[r2SCAN] Lu6Zr26C31 [Pm-3m]: largest atomic moment = 0.02 μB, magnetisation = 0.01 T, size of the spin polarisation at Fermi level = 9 %
[r2SCAN] D03 Fe3Co [Fm-3m]: largest atomic moment = 2.87 μB, magnetisation = 2.48 T, size of the spin polarisation at Fermi level = 21 %, lead of parallel spins over the best other order = 309 meV per magnetic atom [experiment: Fe3Co (phase not stated): saturation magnetisation = 2.504 T (298 K)]
[r2SCAN] NaAgF2 [R-3m]: density = 5.29 g/cm³, energy above competing phases = 9 meV/atom, cohesive energy = 3.47 eV/atom
[a search for hops corrected in HSE06 (with a learned potential, which alone relaxed some or all structures)] Y5Ru2O12 [C2/m], ion: Cu, by: interstitial, directions: 1: migration barrier for interstitial Cu along the easiest path, by HSE06 = 2.10 eV